DFT results

Q: What does RPBE at r²SCAN's lattice give for the (V_O–B_Si) defect complex in quartz (SiO2) [P3221] (charge 0, C1 symmetry, local vibrational mode: the highest of 4, mainly a stretch of O-B) (remark: its lab check passed, but had no case like this)?
A: The mode frequency (harmonic) is 1328 cm^-1.

Task: estimate the r²SCAN+rVV10 result for the band of the wag of H bonded to Ge and Si (mixed with the torsion of GeH2 bonded to Ge; one mode per cell) at the reacting site after the step Ge2H6(g) → Ge2H5* + H* (at neighbouring atoms of two dimers in one row (bare Si and bare Si)) on bare Si(001)-2×1 (2.4 nm² per periodic cell) (remark: the product may have lower forms).
Answer: harmonic normal-mode frequency 753 cm^-1 and harmonic frequency of the deuterated isotopologue (D replacing H) 534 cm^-1

Task: estimate the r2SCAN result for interstitial F in 4H-SiC [P63mc] (4H polytype, charge -1, C3v symmetry, local vibrational mode: the highest of 2 found about its light atoms, mostly of atoms other than the defect's F) (remark: further local modes may be missing; may lie within the host's longitudinal optical band).
Answer: mode frequency (harmonic) 976 cm^-1

Q: What does r2SCAN give for the (Cl_O–C_Al) defect complex in α-Al2O3 [R-3c] (charge +2, C1 symmetry, local vibrational mode: the 3rd highest of 3, mostly of atoms other than the defect's C) (remark: its lab check passed, but had no case like this)?
A: The mode frequency (harmonic) is 1074 cm^-1.

Task: estimate the r²SCAN+rVV10 result for the band of the Hf-O stretch of OH bonded to Hf (mixed with the motion of the slab's own bonds; torsion of OH bonded to Hf; one mode per cell) at the reacting site before the step O-H* + HfCl4 → O-HfCl3* + HCl on OH-covered monoclinic HfO2(-111) (2.3 terminal OH nm⁻², 2.3 bridging OH nm⁻²) (1.3 nm² per periodic cell) (remark: such values missed their lab check in r2SCAN+rVV10; less sure, as it couples to atoms that were held).
Answer: harmonic normal-mode frequency 539 cm^-1

Task: estimate the PBEsol result for the band of the C-H stretch of CH2 bonded to C and N (the highest in wavenumber of 3 such; 2 modes per cell) at the reacting site after the step Hf(NEtMe)4 → Hf(NEtMe)3* + NEtMe* on clean β-Si3N4(0001) surface (1.5 nm² per periodic cell) (remark: such values missed their lab check in r2SCAN+rVV10; the product may have lower forms).
Answer: harmonic vibrational frequency (intensity-weighted average) 2989 cm^-1

Task: estimate the RPBE at r²SCAN's lattice result for interstitial H in zinc-blende GaP [F-43m] (charge -1, C3v symmetry, local vibrational mode: the 2nd highest of 2, a bend or wag of H across its bond to Ga, 2-fold degenerate).
Answer: harmonic vibrational frequency (64-site supercell, single k-point) 811 cm^-1

Q: What does PBEsol give for the band of the antisymmetric C-H stretch of CH3 bonded to N (the higher in wavenumber of 2 such; 3 modes per cell) at the reacting site after the step N-H* + Hf(NMe2)4 → N-Hf(NMe2)3* + HNMe2 on AlN(10-10) slab with a single H adsorbed on every top-layer N and a single NH2 on every top-layer Al (0.9 nm² per periodic cell) (remark: the product may have lower forms)?
A: The harmonic vibrational frequency (intensity-weighted average) is 2972 cm^-1.

Q: What does r2SCAN give for the (H_i–P_Ge) defect complex in diamond-cubic Ge [Fd-3m] (at the measured lattice, charge 0, C3v symmetry, local vibrational mode: the 2nd highest of 4, a bend or wag of H across its bond to Ge, 2-fold degenerate) (remark: the structure may be metastable in r2SCAN)?
A: The mode frequency (harmonic) is 772 cm^-1, the harmonic vibrational frequency (64-site supercell, single k-point) is 740 cm^-1 and the ω_harm (defect H → D) is 547 cm^-1.

Q: What does r2SCAN give for the (W_In–C_O) defect complex in bixbyite In2O3 (charge +1, C1 symmetry, local vibrational mode: the 2nd highest of 2, mostly of atoms other than the defect's C) (remark: its lab check passed, but had no case like this; may lie within the host's longitudinal optical band)?
A: The mode frequency (harmonic) is 666 cm^-1.

Q: What does r2SCAN give for the (H_i–Cd_Ga) defect complex in hexagonal GaN (charge 0, Cs symmetry, local vibrational mode: the 3rd highest of 4, a bend or wag of H across its bond to N)?
A: The mode frequency (harmonic) is 982 cm^-1.